At the DFT (r2SCAN) level, the (010) surface of Cd3S2Se (Fdd2) (6.3 Å film) shows a surface energy of 0.44 J m⁻².

According to MACE-MPA-0 (machine-learned potential), the (0001) surface plane of rhombohedral Sc4Co2Cu (R-3m) (21.1 Å thin film) has a surface energy of 1.10 J m⁻².

According to HISS+SOC, the (110) surface plane of tetragonal Zr2Pd2AlSb (I-42d) (6.6 Å thin film) (remark: doubtful: it includes the strain energy of another functional's geometry) has a surface energy of 1.89 J m⁻².

According to hybrid DFT (HSE06), the (110) surface of Mg2Y3In (P4/mmm) (10.6 Å film) (remark: doubtful: it includes the strain energy of another functional's geometry) has a surface energy of 1.06 J m⁻².

According to DFT (r2SCAN), the (11-20) surface plane of trigonal WTiSiC3 (P3m1) (9.5 Å thin film) has a surface energy of 1.97 J m⁻².

According to HSE03, the (10-10) surface plane of hexagonal La3AgAl3Ge2 (P-62m) (12.6 Å thin film) (remark: doubtful: it includes the strain energy of another functional's geometry) has a surface energy of 0.94 J m⁻².

According to BLYP, the (11-20) surface plane of rhombohedral FeCo2Ni (R3m) (4.9 Å thin film) (remark: doubtful: it includes the strain energy of another functional's geometry) has a surface energy of 2.03 J m⁻².

At the hybrid DFT (HSE06) level, the (11-20) surface plane of rhombohedral InAl4P4As (R3m) (5.9 Å thin film) shows a surface energy of 0.91 J m⁻².

At the hybrid DFT (HSE06) level, the (010) surface plane of monoclinic Ag3Zn3Al2 (C2/m) (9.1 Å thin film) (remark: doubtful: it includes the strain energy of another functional's geometry) shows a surface energy of 0.70 J m⁻².

According to hybrid DFT (HSE06), the (001) surface plane of orthorhombic HfTiSi2O8 (Immm) (9.6 Å thin film) has a surface energy of 1.32 J m⁻².

At the DFT-PBEsol level, the (111) surface plane of cubic Ba2Sr6Au (Fm-3m) (7.0 Å thin film) shows a surface energy of 0.33 J m⁻².

According to DFT (LDA), the (101) surface plane of tetragonal NiAu2Zn3 (P4/mmm) (8.6 Å thin film) (remark: doubtful: it includes the strain energy of another functional's geometry) has a surface energy of 1.49 J m⁻².